DFT results

DFT (LDA) gives Mo2AsN in Pmm2 a N(E) within ~0.4 eV of EF of 0.620 states/eV per atom.

HSE06+D3(BJ) predicts that C₂H₆Te₆ in P2₁/c has a N(E) within ~0.4 eV of EF of 0.164 states/eV per atom.

DFT (r2SCAN) predicts that Ba₃Ta₂CrO₉ in P3̄m1 has a N(E) within ~0.4 eV of EF of 0.143 states/eV per atom, a spin polarisation of the electronic states near the Fermi level of -64.93 % and a largest local magnetic moment (spin contribution) of 2.316 μB.

PBEsol+SOC predicts that CeFe₂Zn₃ in P6/mmm (remark: doubtful) has a N(E) within ~0.4 eV of EF of 1.558 states/eV per atom, a largest local magnetic moment (spin contribution) of 2.061 μB and a largest magnitude of the atomic orbital moment μL of 0.274 μB.

DFT (r2SCAN) gives Sc₂Ti₂Ni₇Pd₅ in I4̄2m (-1.5% biaxial strain in the (001) plane) a N(E) within ~0.4 eV of EF of 0.708 states/eV per atom, an E(ε) − E(0) of 4.752 meV atom⁻¹ and a mean in-plane stress σ∥ (positive = tensile) of -3.779 GPa.

vdW-DF2 gives Hf₂ZrNbS₈ in P3m1 a N(E) within ~0.4 eV of EF of 0.235 states/eV per atom.

DFT (LDA) predicts that HfWN₂ in P6̄ (+1.6% biaxial strain in the (10-10) plane) has a N(E) within ~0.4 eV of EF of 0.169 states/eV per atom, an E(ε) − E(0) of 11.05 meV atom⁻¹ and a mean in-plane stress σ∥ (positive = tensile) of 9.628 GPa.

HSE12s predicts that Nb₅Ge₃ in I4/mcm (-0.5% biaxial strain in the (100) plane) has a N(E) within ~0.4 eV of EF of 0.352 states/eV per atom.

hybrid DFT (HSE06) gives WMo₂O₈ in P3̄m1 (+1% biaxial strain in the (001) plane) a N(E) within ~0.4 eV of EF of 0.205 states/eV per atom.

DFT (r2SCAN) predicts that Cr₄VSe₈ in P3̄m1 has a N(E) within ~0.4 eV of EF of 0.426 states/eV per atom, a spin polarisation of the electronic states near the Fermi level of 77.82 % and a largest local magnetic moment (spin contribution) of 3.038 μB.

rSCAN predicts that AsS in Cmc2₁ (at 4.5 GPa) has a N(E) within ~0.4 eV of EF of 0.326 states/eV per atom.

hybrid DFT (HSE06) gives Sn₆Ge₅Si in P3m1 (-0.8% biaxial strain in the (0001) plane) a N(E) within ~0.4 eV of EF of 0.115 states/eV per atom.

rMS-RPBEl gives Si5Ge6C in Pm (at 1.5 GPa) a N(E) within ~0.4 eV of EF of 0.057 states/eV per atom.

rVV10 gives Cu₂HfTe₃ in P2₁/m a N(E) within ~0.4 eV of EF of 0.154 states/eV per atom, a GH of 13.74 GPa, an E_VRH of 35.59 GPa and a Voigt-Reuss-Hill Poisson ratio ν_VRH of 0.295.

mBEEF gives Ta₃Nb₄Fe in P4/mmm (spins ferromagnetic) a N(E) within ~0.4 eV of EF of 1.064 states/eV per atom, a spin polarisation of the electronic states near the Fermi level of 3.24 % and a largest local magnetic moment (spin contribution) of 1.767 μB.

SOGGA predicts that SrMnNiGe₂ in F222 (I-4m2 order) has a N(E) within ~0.4 eV of EF of 0.624 states/eV per atom, a spin polarisation of the electronic states near the Fermi level of 11.78 % and a largest local magnetic moment (spin contribution) of 3.078 μB.

hybrid DFT (HSE06) predicts that LaMnNP in P4/nmm (spins ferromagnetic) has a N(E) within ~0.4 eV of EF of 0.113 states/eV per atom, a spin polarisation of the electronic states near the Fermi level of -1.62 % and a largest local magnetic moment (spin contribution) of 2.267 μB.

hybrid DFT (HSE06) gives TlInSn₂Bi₂ in P1 (remark: doubtful) a N(E) within ~0.4 eV of EF of 0.411 states/eV per atom.

DFT (PBEsol) predicts that Sc₉Al₃N₂ in P3̄m1 has a N(E) within ~0.4 eV of EF of 0.755 states/eV per atom.

mBEEF gives CoNi5O8 in F-43m a N(E) within ~0.4 eV of EF of 0.785 states/eV per atom, a spin polarisation of the electronic states near the Fermi level of 27.75 % and a largest local magnetic moment (spin contribution) of 2.369 μB.

DFT (r2SCAN) predicts that TiSb₄ in Ibam has a N(E) within ~0.4 eV of EF of 0.504 states/eV per atom.

GAM gives Mo₄CrSi₃ in I4/mcm (+1% biaxial strain in the (100) plane) a N(E) within ~0.4 eV of EF of 0.749 states/eV per atom.

DFT (r2SCAN) predicts that CrMoSi₂C₄ in P3m1 has a N(E) within ~0.4 eV of EF of 0.224 states/eV per atom, a spin polarisation of the electronic states near the Fermi level of 8.30 % and a largest local magnetic moment (spin contribution) of 2.184 μB.

DFT (r2SCAN) predicts that Ba₂CoB₂O₆ in R3̄m (+3.6% biaxial strain in the (0001) plane) (remark: doubtful: the average over energy may be far from the value at the Fermi level itself, and can even change the other way) has a N(E) within ~0.4 eV of EF of 0.250 states/eV per atom.